Simulation summary

Task: estimate the r²SCAN result for O vacancy with 2 added H atoms near the amorphous HfO₂/amorphous SiO₂ interface (z = 5.5 Å into amorphous HfO₂, with z = 0 at interface 1) (remark: one site in one model; a metastable level in HSE06; the same calculation in HSE06 missed its lab check).
Answer: transition level above valence band of amorphous HfO2 (+2/+1) 4.06 eV and transition level above valence band of amorphous HfO2 (+1/0) 1.61 eV